## monoclinic Pt5As2 in C2/c
r2SCAN meta-GGA results
average atomic basin volume of platinum from Bader analysis: 17.6 Å3
average atomic basin volume of arsenic from Bader analysis: 13.8 Å3

## cubic HgCr2O4 in Fd-3m
r²SCAN+U results
average atomic basin volume of mercury from Bader analysis: 19.7 Å3
average atomic basin volume of chromium from Bader analysis: 8.1 Å3
average atomic basin volume of oxygen from Bader analysis: 11.6 Å3

## hexagonal TaPtZn in P-62m
r2SCAN meta-GGA results
average atomic basin volume of tantalum from Bader analysis: 14.0 Å3
average atomic basin volume of platinum from Bader analysis: 19.8 Å3
average atomic basin volume of zinc from Bader analysis: 12.4 Å3

## tetragonal ScNi9Zn2 in P4/mmm
r2SCAN meta-GGA results
average atomic basin volume of scandium from Bader analysis: 9.2 Å3
average atomic basin volume of nickel from Bader analysis: 12.0 Å3
average atomic basin volume of zinc from Bader analysis: 10.5 Å3

## tetragonal DyMn2Si2 in I4/mmm
r2SCAN meta-GGA results
average atomic basin volume of dysprosium from Bader analysis: 15.7 Å3
average atomic basin volume of manganese from Bader analysis: 13.1 Å3
average atomic basin volume of silicon from Bader analysis: 18.4 Å3

## tetragonal YTi2Nb in P4/mmm
r2SCAN meta-GGA results
average atomic basin volume of yttrium from Bader analysis: 20.0 Å3
average atomic basin volume of titanium from Bader analysis: 19.2 Å3
average atomic basin volume of niobium from Bader analysis: 26.2 Å3

## monoclinic BaAgIn in C2/m
r2SCAN meta-GGA results
average atomic basin volume of barium from Bader analysis: 29.6 Å3
average atomic basin volume of silver from Bader analysis: 29.9 Å3
average atomic basin volume of indium from Bader analysis: 32.0 Å3

## Ca2Pd3PtAl4 in P-4m2
r2SCAN meta-GGA results
average atomic basin volume of calcium from Bader analysis: 13.8 Å3
average atomic basin volume of palladium from Bader analysis: 31.1 Å3
average atomic basin volume of platinum from Bader analysis: 30.2 Å3
average atomic basin volume of aluminum from Bader analysis: 9.4 Å3

## tetragonal CuCoFeF6 in P42nm
r²SCAN+U results
average atomic basin volume of copper from Bader analysis: 9.3 Å3
average atomic basin volume of cobalt from Bader analysis: 9.2 Å3
average atomic basin volume of iron from Bader analysis: 9.3 Å3
average atomic basin volume of fluorine from Bader analysis: 12.8 Å3

## ScPtCuSn in F-43m
r2SCAN meta-GGA results
average atomic basin volume of scandium from Bader analysis: 10.4 Å3
average atomic basin volume of platinum from Bader analysis: 23.7 Å3
average atomic basin volume of copper from Bader analysis: 14.8 Å3
average atomic basin volume of tin from Bader analysis: 19.0 Å3

## orthorhombic MgRuSi in Pnma
r2SCAN meta-GGA results
average atomic basin volume of magnesium from Bader analysis: 5.7 Å3
average atomic basin volume of ruthenium from Bader analysis: 23.6 Å3
average atomic basin volume of silicon from Bader analysis: 16.5 Å3

## μ-Mo6Co7
r2SCAN meta-GGA results
average atomic basin volume of molybdenum from Bader analysis: 14.6 Å3
average atomic basin volume of cobalt from Bader analysis: 11.3 Å3

## orthorhombic Pb3IrO7 in Cmcm
r2SCAN meta-GGA results
average atomic basin volume of lead from Bader analysis: 16.6 Å3
average atomic basin volume of iridium from Bader analysis: 11.9 Å3
average atomic basin volume of oxygen from Bader analysis: 12.5 Å3

## EuGe(BO3)2 in R-3
r2SCAN meta-GGA results
average atomic basin volume of europium from Bader analysis: 18.1 Å3
average atomic basin volume of germanium from Bader analysis: 5.9 Å3
average atomic basin volume of boron from Bader analysis: 1.6 Å3
average atomic basin volume of oxygen from Bader analysis: 13.5 Å3

## orthorhombic C3H10Mn2N2Se2 in Cmc21
r²SCAN+rVV10 results
average atomic basin volume of nitrogen from Bader analysis: 13.6 Å3
average atomic basin volume of hydrogen from Bader analysis: 6.2 Å3
average atomic basin volume of manganese from Bader analysis: 14.5 Å3
average atomic basin volume of carbon from Bader analysis: 8.1 Å3
average atomic basin volume of selenium from Bader analysis: 36.0 Å3

## tetragonal Sc4IrAg3 in P4/mmm
r2SCAN meta-GGA results
average atomic basin volume of scandium from Bader analysis: 11.4 Å3
average atomic basin volume of iridium from Bader analysis: 26.9 Å3
average atomic basin volume of silver from Bader analysis: 26.6 Å3

## monoclinic LaTa3O9 in P21/m
r2SCAN meta-GGA results
average atomic basin volume of lanthanum from Bader analysis: 18.1 Å3
average atomic basin volume of tantalum from Bader analysis: 9.1 Å3
average atomic basin volume of oxygen from Bader analysis: 13.9 Å3

## rhombohedral ZnZrF6 in R-3
r2SCAN meta-GGA results
average atomic basin volume of zinc from Bader analysis: 8.4 Å3
average atomic basin volume of zirconium from Bader analysis: 9.9 Å3
average atomic basin volume of fluorine from Bader analysis: 15.9 Å3

## cubic In2GeF6 in Fm-3m
r2SCAN meta-GGA results
average atomic basin volume of indium from Bader analysis: 27.4 Å3
average atomic basin volume of germanium from Bader analysis: 5.4 Å3
average atomic basin volume of fluorine from Bader analysis: 15.1 Å3

## orthorhombic Y3Ge2S in Immm
r2SCAN meta-GGA results
average atomic basin volume of yttrium from Bader analysis: 16.0 Å3
average atomic basin volume of germanium from Bader analysis: 33.8 Å3
average atomic basin volume of sulfur from Bader analysis: 28.5 Å3

## tetragonal Ba2Au3In4Ge in P-4m2
r2SCAN meta-GGA results
average atomic basin volume of barium from Bader analysis: 27.7 Å3
average atomic basin volume of gold from Bader analysis: 29.9 Å3
average atomic basin volume of indium from Bader analysis: 23.2 Å3
average atomic basin volume of germanium from Bader analysis: 25.9 Å3

## tetragonal Y2Cu4GaSi3 in P-4m2
r2SCAN meta-GGA results
average atomic basin volume of yttrium from Bader analysis: 15.0 Å3
average atomic basin volume of copper from Bader analysis: 14.8 Å3
average atomic basin volume of gallium from Bader analysis: 15.6 Å3
average atomic basin volume of silicon from Bader analysis: 17.7 Å3

## tetragonal LaAg2Si2 in P4/nmm
r2SCAN meta-GGA results
average atomic basin volume of lanthanum from Bader analysis: 22.3 Å3
average atomic basin volume of silver from Bader analysis: 20.2 Å3
average atomic basin volume of silicon from Bader analysis: 18.9 Å3

## orthorhombic La2Ge in Pnma
r2SCAN meta-GGA results
average atomic basin volume of lanthanum from Bader analysis: 30.2 Å3
average atomic basin volume of germanium from Bader analysis: 34.2 Å3

## matlockite-type BaHCl
r2SCAN meta-GGA results
average atomic basin volume of barium from Bader analysis: 26.2 Å3
average atomic basin volume of hydrogen from Bader analysis: 12.1 Å3
average atomic basin volume of chlorine from Bader analysis: 31.7 Å3

## monoclinic CoCrSe4 in P2/m
r²SCAN+rVV10 results
average atomic basin volume of cobalt from Bader analysis: 10.2 Å3
average atomic basin volume of chromium from Bader analysis: 10.1 Å3
average atomic basin volume of selenium from Bader analysis: 23.5 Å3

## orthorhombic Sr2Fe4CP3 in Amm2
r2SCAN meta-GGA results
average atomic basin volume of strontium from Bader analysis: 18.4 Å3
average atomic basin volume of iron from Bader analysis: 11.5 Å3
average atomic basin volume of carbon from Bader analysis: 15.3 Å3
average atomic basin volume of phosphorus from Bader analysis: 22.3 Å3

## CaLa3Bi2 in P-4m2
r²SCAN+rVV10 results
average atomic basin volume of calcium from Bader analysis: 16.5 Å3
average atomic basin volume of lanthanum from Bader analysis: 31.5 Å3
average atomic basin volume of bismuth from Bader analysis: 46.7 Å3

## orthorhombic Mg3Pt4In4 in Immm
r2SCAN meta-GGA results
average atomic basin volume of magnesium from Bader analysis: 6.0 Å3
average atomic basin volume of platinum from Bader analysis: 27.7 Å3
average atomic basin volume of indium from Bader analysis: 19.6 Å3

## tetragonal Ba2MnAu3Sb4 in P-4m2
r²SCAN+rVV10 results
average atomic basin volume of barium from Bader analysis: 27.1 Å3
average atomic basin volume of manganese from Bader analysis: 16.7 Å3
average atomic basin volume of gold from Bader analysis: 26.4 Å3
average atomic basin volume of antimony from Bader analysis: 28.4 Å3

## tetragonal VNi15Sn4 in P4/mmm
r2SCAN meta-GGA results
average atomic basin volume of vanadium from Bader analysis: 9.2 Å3
average atomic basin volume of nickel from Bader analysis: 11.7 Å3
average atomic basin volume of tin from Bader analysis: 14.7 Å3

## tetragonal HfTi2Ni2 in P4/mbm
r2SCAN meta-GGA results
average atomic basin volume of hafnium from Bader analysis: 18.0 Å3
average atomic basin volume of titanium from Bader analysis: 10.9 Å3
average atomic basin volume of nickel from Bader analysis: 18.0 Å3